Simulation summary

| Crystal | Symmetry | System | Functional | Remark | Result |
|---|---|---|---|---|---|
| Al3LuC3 | P6_3/mmc | zinc-on-aluminum substitution (4-fold site), x_Zn = 4.17% | DFT (r2SCAN) | doubtful: the cells may differ in a second way, such as a distortion that only some of them made, so their differences needn't come from the stated change | mean distance from the doped site to its 4 nearest neighbours 2.144 Å |
| MoCs2OF5 | - | (100) thin film, film thickness ~10 Å, {110}-oriented with respect to the parent cubic axes | SOGGA | - | largest spin moment on one atom 0.850 μB |
| Cd2SeTe | Pmn21 | (100) surface, 8.9 Å film | BLYP | - | electron affinity 3.9 eV |
| Ta2CSb2 | R-3m | tungsten-on-tantalum substitution, site fraction 1/14 | r2SCAN+D3(BJ) | - | density of states within about 0.4 eV of the Fermi level 0.419 states/eV per atom |
| ScCaSe2 | P4/mmm | - | DFT (PBEsol) | - | elastic Debye temperature 365.7 K |
| Fe3MnNb4 | Im-3m | - | DFT (r2SCAN) | - | calculated band gap 0.0 eV |
| ordered Cs0.5RbKLi0.5Bi | R-3m | - | DFT (r2SCAN) | - | elastic constant C44 1.93 GPa; energy of mixing from Rb3K2LiBi2 and Cs3K2LiBi2 in the R-3m structure -3.232 meV/atom; Poisson's ratio (Hill average) 0.308 |
| CuRbCs4Sb2 | R-3m | (11-20) facet, 12.7 Å thin film | DFT (r2SCAN) | - | ionization potential 2.0 eV |
| rhombohedral BaBiO3 | R-3 | Na substituting for Bi (site 2 of 2), 1 in 8 | DFT (r2SCAN) | - | substitution energy -0.1 eV |
| TlNi2Se2 | I4/mmm | (101) facet, 7.3 Å thin film | DFT (LDA) | - | work function 4.9 eV |
| Al3Cu2 | P-3m1 | cadmium-on-aluminum substitution (11-fold site), site fraction 1/18 | DFT (LDA) | - | density of states within about 0.4 eV of the Fermi level 0.272 states/eV per atom |
| RhYSb | F-43m | - | PET-OMat-S (machine-learned potential) | - | formation energy -0.9 eV/atom |